Computed values

PBEsol ΔSCF on r²SCAN+rVV10 geometries run on amorphous SiO2 with 4.1 OH per nm², O atom (in a molecule with no bond to the surface; bonded to C; accepting 2 H bonds from O) of intact adsorbed tBuCOOH, coverage 0.69 per nm² (remark: its lab check passed, but had no case like this; one small patch, and a learned potential made the glass; the surface is metastable, as it has a lower form) finished: core-level O 1s binding energy (from the vacuum level of the adsorbate-free surface, calibrated to one measured line) = 538.14 eV, core-level O 1s binding-energy shift (relative to the substrate's own line) = -0.02 eV
rev-vdW-DF2 run on breakdown of RuO(CH3)F3 already adsorbed on ruthenium (0001) into RuOF3* and CH3* (remark: further bonds break past the saddle) finished: Ru-C distance in the transition state (breaking bond) = 2.46 Å, magnitude of the transition state's imaginary frequency (rigid slab) = 229 cm-1, net Bader charge on the adsorbate in the transition state = -1.65 e, zero-point correction to the forward barrier = -0.04 eV